Computed values

- TiSn4S8Se2 (C2/m): TM (remark: doubtful: it includes the strain energy of another functional's geometry) energy of formation -0.68 eV/atom
- Cs4AuBr3 (Cmmm), Se substituting for Br (site 1 of 2), 1 in 12: r²SCAN (remark: doubtful: two programs disagree under PBEsol) largest spin moment on one atom 0.858 μB